Simulation summary

formula & case & theory & additional inter-reactant O–Al bond distance [angstrom] & Mayer bond order of the additional O–Al bond between the two reactants & Σq_Hirshfeld (atoms of reactant 1) [e] \\
\hline
the product complex of the gas-phase ligand exchange WH(O)Cl3 + AlH3 → WH2(O)Cl2 + AlH2Cl & singlet & ωB97X-V & 1.88 & 0.62 & -0.07 \\